DFT results

[SevenNet-l3i5 (machine-learned potential)] TiSiO4 (#3), -1.5% strain applied along the [001] axis: lowest q = 0 optical phonon frequency ν_opt (minus sign if imaginary) = 13.71 cm⁻¹
[MACE-MPA-0 (machine-learned potential)] VMoTe2 (#164): lowest q = 0 optical phonon frequency ν_opt (minus sign if imaginary) = -83.84 cm⁻¹
[MACE-MPA-0+D3(BJ) (machine-learned potential)] CdHgTe2 (#31): lowest q = 0 optical phonon frequency ν_opt (minus sign if imaginary) = 18.53 cm⁻¹
[SevenNet-0 (machine-learned potential)] La2AlLuO6 (#6): lowest q = 0 optical phonon frequency ν_opt (minus sign if imaginary) = 64.13 cm⁻¹
[PBE+D3(BJ)] trigonal Se (#154), +3% strain applied along the [11-20] axis: lowest q = 0 optical phonon frequency ν_opt (minus sign if imaginary) = 122.7 cm⁻¹
[PET-OMat-S (machine-learned potential)] Fe3Sb (#221): lowest q = 0 optical phonon frequency ν_opt (minus sign if imaginary) = 126.9 cm⁻¹
[CHGNet 0.3.0+D3(BJ) (machine-learned potential)] perovskite KNiF3 (#221): lowest q = 0 optical phonon frequency ν_opt (minus sign if imaginary) = 118.4 cm⁻¹
[DFT-PBE] PbWO4 (#141): lowest q = 0 optical phonon frequency ν_opt (minus sign if imaginary) = 48.36 cm⁻¹
[DFT (LDA)] Al4P2AsSb (#25), at a pressure of 8 GPa: lowest q = 0 optical phonon frequency ν_opt (minus sign if imaginary) = 57.96 cm⁻¹
[vdW-DF2] BaFCl (P4/nmm), on the lattice of PbFCl: lowest q = 0 optical phonon frequency ν_opt (minus sign if imaginary) = 79.73 cm⁻¹
[DFT-PBE] Ba2AlTaO6 (#123): lowest q = 0 optical phonon frequency ν_opt (minus sign if imaginary) = 96.29 cm⁻¹, mean electronic dielectric constant ε_∞ = 4.900, orientationally averaged refractive index in the long-wavelength limit = 2.214
[PBE+rVV10L] cubic perovskite PbSnO3 (#221): lowest q = 0 optical phonon frequency ν_opt (minus sign if imaginary) = -108.3 cm⁻¹
[PET-MAD-S 1.6 (machine-learned potential)] L10 PdZn, +1.6% strain applied along the [001] axis: lowest q = 0 optical phonon frequency ν_opt (minus sign if imaginary) = 174.8 cm⁻¹
[DFT-PBE] TaS2, atomically thin sheet, +2% in-plane biaxial strain: lowest q = 0 optical phonon frequency ν_opt (minus sign if imaginary) = 207.8 cm⁻¹
[DFT (LDA)] ScInN2 (#123): lowest q = 0 optical phonon frequency ν_opt (minus sign if imaginary) = 149.8 cm⁻¹
[DFT-PBEsol] Pb2ZrSnO6 (P4mm), on the lattice of Pb2ZrTiO6: lowest q = 0 optical phonon frequency ν_opt (minus sign if imaginary) = -122.5 cm⁻¹, mean electronic dielectric constant ε_∞ = 6.101, orientationally averaged refractive index in the long-wavelength limit = 2.470, refractive index difference n_e − n_o = -0.100